Computed values

[transition-state theory on rev-vdW-DF2//r2SCAN+rVV10] pristine Cu(111), reaction Ru(dmbd)(CO)3 → Ru(dmbd)(CO)2* + CO* (Ru(dmbd)(CO)3 = tricarbonyl(2,3-dimethylbutadiene)ruthenium) at a full inhibitor layer of acetylacetone (enol) (bound by Hacac → C5H7O2* + ½ H2; 2.7 per nm²), less one molecule per cell,, 1.48 nm² cell, gas at 10 Pa (remark: not checked against measurements; from a constrained structure, not a true saddle; the inhibitors move aside, over an unknown barrier; with estimated vibrations): Arrhenius activation energy of the reaction from the adsorbed state at 250 °C = 0.56 eV, decadic logarithm of the rate coefficient in s⁻¹ for reaction out of the adsorbed state at 250 °C = 5.7, log10 of the rate constant of the reverse reaction in s⁻¹ at 250 °C = 7.2, log10(r_fwd / s⁻¹) per site at 250 °C, reverse reaction neglected = -1.9
[RPBE//rev-vdW-DF2] surface reaction MoI2(ads) + H(ads) → MoI(ads) + HI(ads) on Mo(111) (remark: this method puts whole depositions too far uphill): reaction energy E_rxn, non-interacting separate adsorbates = 2.39 eV
[HSE06 + Boltzmann transport with a constant mean free path] Ge3Rh5 (space group Pbam), r2SCAN structure, axes c < a < b (remark: not checked against measurements): orbital contribution to the transverse MR ratio (3-axis avg., B·λ = 100 T·nm) = 2.7 %, orbital contribution to the transverse MR ratio (3-axis avg., B·λ = 1000 T·nm) = 58 %, orbital Δρ/ρ (B ∥ I, three-axis average, Bℓ = 100 T nm) = 1.2 %, orbital Δρ/ρ (B ∥ I, three-axis average, Bℓ = 1000 T nm) = 24 %
[ωB97M(2) with measured sublimation enthalpies and rev-vdW-DF2's formation energy of the solid] reaction Ru(EtCp)2(g) + SiH3CH3(g) → RuSi(s) + 2 cyclo[C(CHCH3)CHCHCHCH](g) + 1/7 cyclo[C(CCH2)CHCHCHCH](g) + 25/7 H2(g) (remark: the same calculation in ωB97M-V missed its lab check): reaction enthalpy ΔH at T = 298 K = 3.03 eV
[harmonic transition-state theory on optB88-vdW//rev-vdW-DF2] the reaction SiClI* → SiCl* + I* on Si-terminated TiSi(210) (axes b < c < a) (remark: the same calculation in rev-vdW-DF2 missed its lab check on barriers): 200 °C forward rate constant, log10(k/s⁻¹) = 11.7, 300 °C forward rate constant, log10(k/s⁻¹) = 11.8, 400 °C forward rate constant, log10(k/s⁻¹) = 11.9, log10 of the reverse rate coefficient in s⁻¹ per surface site at 300 °C, for unit coverages of the reacting species = 12.6
[ωB97M-V//ωB97X-D3(BJ)] gas-phase oxidative addition Ir(C2H4)Cp + HI → IrH(C2H4)CpI (remark: this method missed its lab check on transition metals' reaction enthalpies): 298 K reaction enthalpy = -231.0 kJ mol⁻¹, Gibbs free energy of reaction at 100 °C and 1 bar = -173.6 kJ mol⁻¹, Gibbs free energy of reaction at 200 °C and 1 bar = -157.9 kJ mol⁻¹, Gibbs free energy of reaction at 300 °C and 1 bar = -142.2 kJ mol⁻¹, Gibbs free energy of reaction at 400 °C and 1 bar = -126.4 kJ mol⁻¹
[r2SCAN+rVV10] amorphous HfO2 with 6.7 OH per nm², tetrakis(tert-butoxo)hafnium adsorbed on a full inhibitor layer of (dimethylamino)trimethylsilane (bound by SiMe3(NMe2) + H* → SiC3H9* + C2H7N; 2.5 per nm²), less one molecule per cell,, 1.19 nm² cell (remark: not checked against measurements; crowded by its periodic images; one patch of a glass that a learned potential made): E_ads of the molecule (negative = bound) = -1.26 eV
[r2SCAN+rVV10] acetylacetone (enol) adsorbed on bare NiSi(010), in the setting Pnma, whose b is the shortest axis, coverage 0.89 per nm², intact (remark: the thin slab distorts; the surface is metastable, as it has a lower form): net Bader charge of the adsorbate = -1.62 e, Φ(with adsorbate) − Φ(without adsorbate) = -0.95 eV
[rev-vdW-DF2] adsorbed layer of Cl atoms on Hf/N-terminated HfN(100), 1.03 nm² cell (remark: the program warned about an electronic state): WF at 4.9 per nm² = 5.54 eV, mean Bader charge per adsorbate at 4.9 per nm² = -0.63 e, WF at 6.8 per nm² = 5.68 eV, mean Bader charge per adsorbate at 6.8 per nm² = -0.60 e, WF at 7.8 per nm² = 5.81 eV, mean Bader charge per adsorbate at 7.8 per nm² = -0.59 e
[r2SCAN+rVV10] amorphous SiO2 surface model (OH coverage = 4.1 nm⁻²), band of the antisymmetric C-H stretch of CH3 bonded to N (the lower in wavenumber of 2 such; one mode per cell) at the reacting site after the step O-H* + SiMe3(NMe2) → O-SiMe2(NMe2)* + CH4, 1.5 nm² cell (remark: not checked against measurements; one small patch, and a learned potential made the glass; noisy force constants; the product may have lower forms): IR intensity per cell with the field normal to the surface = 3.8 km/mol
[scalar-relativistic r2SCAN] Co + As system (two neutral atoms in free space), lowest electronic state found: energy spacing of the two most stable electronic configurations identified at an interatomic distance of 1.3 Å = 0.32 eV, energy spacing of the two most stable electronic configurations identified at an interatomic distance of 1.4 Å = 0.44 eV, energy spacing of the two most stable electronic configurations identified at an interatomic distance of 1.5 Å = 0.20 eV, energy spacing of the two most stable electronic configurations identified at an interatomic distance of 1.6 Å = 0.05 eV, energy spacing of the two most stable electronic configurations identified at an interatomic distance of 1.8 Å = 0.06 eV, energy spacing of the two most stable electronic configurations identified at an interatomic distance of 2 Å = 0.03 eV
[ωB97M-V//ωB97X-D3(BJ)] gaseous BMe(OiPr), name: isopropoxo(methyl)boron (remark: not checked against measurements): vertical ionisation energy (VIE) = 7.03 eV, adiabatic ionisation potential (AIP) = 5.29 eV, electron affinity E(optimized neutral) − E(optimized anion) = 0.21 eV, vertical detachment energy of the anion = 0.49 eV
[r2SCAN+rVV10] 5-coordinate surface site on α-AlF3(01-12), reaction AlCl* + F* + SiCl4(g) → AlCl2* + SiFCl3(g) at a top Al atom (originally bonded to 5 F), 1.92 nm² cell (remark: not checked against measurements; a state may be metastable): ligand-uptake reaction energy = -0.02 eV
[HSE06 (partly with r2SCAN force constants) + T-matrix and Boltzmann transport] wurtzite zinc oxide (space group P6_3mc), Nb-on-Zn substitution, charge +3, no free-carrier scattering, 1e20 defects/cm³ (remark: the same calculation in r2SCAN missed its lab check on dopants that give free carriers; the change in the bonds probably reaches beyond the atoms calculated; the longest shear waves are probably too slow): avg. phonon-defect scattering rate (ΔM only, f = 0.5 THz) = 0.0020 ns⁻¹, avg. phonon-defect scattering rate (ΔM only, f = 1 THz) = 0.031 ns⁻¹
[ωB97M-V//ωB97X-D3(BJ)] gaseous B(SiH3)Cl2, name: dichloro(silyl)borane: root-mean-square (RMS) radius of the orbital from which the electron is removed in vertical ionization = 2.0 angstrom
[PBEsol on rescaled r2SCAN geometries (VASP)] silicon (space group Fd-3m), Ag interstitial at the (111) intrinsic stacking fault, charge +1 (remark: not checked against measurements): segregation energy at the lowest-energy site in the fault (negative = bound) = -0.217 eV
[r2SCAN + T-matrix and Boltzmann transport] zinc-blende aluminum arsenide (space group F-43m), P-on-Al substitution, neutral, 1e20 defects/cm³ (remark: this method missed its lab check): avg. phonon-defect scattering rate (ΔM only, f = 0.5 THz) = 4.4e-05 ns⁻¹, avg. phonon-defect scattering rate (ΔM only, f = 1 THz) = 0.00080 ns⁻¹, avg. phonon-defect scattering rate (ΔM only, f = 1.5 THz) = 0.0050 ns⁻¹, avg. phonon-defect scattering rate (ΔM only, f = 2 THz) = 0.023 ns⁻¹, avg. phonon-defect scattering rate (ΔM only, f = 3 THz) = 0.24 ns⁻¹, avg. phonon-defect scattering rate (ΔM only, f = 4 THz) = 0.21 ns⁻¹
[LC-ωPBE-D3(BJ)/SMD//B3LYP-D4 with no outer waters] the aqueous conversion of [Ga(OH)2(H2O)4]⁺ (octahedral, singlet) to [Ga(OH)2(H2O)2]⁺ (tetrahedral, singlet), balanced by liquid water (remark: not checked against measurements): standard-state Gibbs free energy change (25 °C) = 0.8 kJ mol⁻¹
[HISS] low-density a-InGaZnO4 (4.75 g/cm³) with interstitial H, 168-atom sample no. 3, Fermi level at the conduction band minimum, against ½H2 (remark: a learned potential made the glass; not checked against measurements; includes a lasting rearrangement of the glass): most-stable-site formation energy (charge -1, OH plus two adjacent trapped electrons) = -0.22 eV
[r2SCAN meta-GGA] an O vacancy with added 2 F near the interface of amorphous SiO2 on amorphous InGaZnO4 (model 2), 3.2 Å into the amorphous InGaZnO4 from interface 1 (remark: one site in one model; shallow levels aren't counted; includes a wider rearrangement of the stack): stable charge q between the valence and conduction band edges of a-InGaZnO4 = 0.00 e
[a collision-limit estimate on r2SCAN-D4//PBE0-D3(BJ)] the gas-phase reaction Y(SiH3)Cl2 → YCl2 + SiH3 (remark: not checked against measurements): upper bound on log10(k∞/s⁻¹) at 200 °C = -7.6, upper bound on log10(k∞/s⁻¹) at 300 °C = -3.3, upper bound on log10(k∞/s⁻¹) at 400 °C = -0.3
[LC-ωPBE-D3(BJ)/SMD//B3LYP-D4] H3PO4-mediated Sn–O bond scission in aqueous Sn(CH3)(OH)2-OSn(OH)2CH3 (a molecular model of a tin-oxo photoresist), 3 further explicit waters, etchant at 1 mol/L, a path on which the metal first binds the new group (remark: this method missed its lab check; the change with temperature is unreliable; the metal has fewer neighbors than in many solids, so may react far more easily than its film; the metal may hold too few waters; ωB97M-V's barriers on metals are below measured ones; forms with a further bridge, which can be much lower, were left out): base-10 logarithm of the per-bond Eyring rate in s⁻¹ at 80 °C and an etchant concentration of 1 mol L⁻¹ = 8.8, base-10 logarithm of the per-bond Eyring rate in s⁻¹ at 160 °C and an etchant concentration of 1 mol L⁻¹ = 9.4
[r2SCAN on r2SCAN+rVV10 geometries] borophosphosilicate glass (BPSG) with 3 B and 2 P atoms per 14 Si atoms (Si28B6P4O75 cell), reaction P=O + H2O → P(OH)-OH of one molecule with one P=O bond, lowest found in a search over such bonds (remark: barely checked against measurements; the glass is a bond-switching model; probably about 0.2 eV too low, to judge by coupled cluster on molecules; a higher saddle may lie on the way): saddle-point energy (isolated molecule + pristine glass taken as zero) = 0.55 eV
[ωB97M-V//r2SCAN+rVV10] beta-Si3N4 (0001) surface bearing 6.0 NH2 and 6.0 NH per nm², etch step (*N)2(*NH)Si(NH2) + HF(g) → (*N)(*NH)SiF(NH2) + *NH (HF breaking the Si-N back bond (to *N)), 1.50 nm² cell (remark: r2SCAN+rVV10 missed its lab check on barriers; a higher saddle may lie on the way): energy barrier from the adsorbed state = 1.84 eV, TS energy relative to separated reactants = 1.16 eV
[rev-vdW-DF2] CHNH on Si-terminated tetragonal WSi2(112) (remark: this method missed its lab check): energy of formation from CH4(g), NH3(g) and H2(g) = 1.36 eV
[r2SCAN+rVV10] amorphous Al2O3 film surface with an areal OH density of 7.2/nm², reaction O-H* + SiMe2(tBu)(NMe2) → O-SiMe2(tBu)* + HNMe2 (SiMe2(tBu)(NMe2) = (tert-butyl)(dimethylamino)dimethylsilane), 1.11 nm² cell (remark: one patch of a glass that a learned potential made; the slab has a lower form): d(Si–O) of the new bond in the product = 1.70 angstrom
[a collision-limit estimate on ωB97M(2)//PBE0-D3(BJ)] gas-phase reaction TiCl3(OPh) → TiCl3 + OPh (remark: not checked against measurements): upper bound on log10(k∞/s⁻¹) at 200 °C = -17.7, upper bound on log10(k∞/s⁻¹) at 300 °C = -11.3, upper bound on log10(k∞/s⁻¹) at 400 °C = -6.9
[CCSD(T)//ωB97X-D3(BJ)] gaseous InMe(NH2)2, name: diamido(methyl)indium (remark: not checked against measurements): vertical ionisation energy (VIE) = 8.77 eV, electron affinity E(optimized neutral) − E(optimized anion) = 0.32 eV, vertical detachment energy of the anion = 1.05 eV
[DFT (PBEsol)] wurtzite Al0.75Sc0.25N with Ga on 8.33% of the cation sites, stress-free, one quasi-random Al32Sc12Ga4N48 cell: longitudinal bulk acoustic wave velocity along the c axis, open circuit = 8.76 km s⁻¹
[transition-state theory on optB88-vdW//r2SCAN+rVV10] amorphous TiO2 with 4.1 OH per nm², carrying the product of Mo(CO)6 → Mo(CO)5* + CO, reaction Mo(CO)5* + H2 → Mo(CO)4(H2)* + CO, 1.46 nm² cell, gas at 10 Pa (remark: not checked against measurements; one patch of a glass that a learned potential made; the ligand could probably leave far faster unaided): decadic logarithm of the rate coefficient in s⁻¹ for reaction out of the adsorbed state at 250 °C = 3.0
[ωB97M-V//ωB97X-D3(BJ)] the gas-phase dissociation BH(OEt)⁻ → B(OEt)⁻ (as loosely held pieces) + H (remark: not checked against measurements): fragmentation energy at 0 K = 1.60 eV
[r2SCAN+rVV10] wurtzite AlN co-doped with Ga (12.5% of cation sites) and Y (12.5% of cation sites), stress-free, one quasi-random Al36Ga6Y6N48 cell: mean basal-plane Born effective charge of Al (⊥ c) = 2.58 e, mean Z*33 of Al (3 ∥ c) = 2.71 e, mean basal-plane Born effective charge of Y (⊥ c) = 3.20 e, mean Z*33 of Y (3 ∥ c) = 3.32 e, mean basal-plane Born effective charge of Ga (⊥ c) = 2.60 e, mean Z*33 of Ga (3 ∥ c) = 2.79 e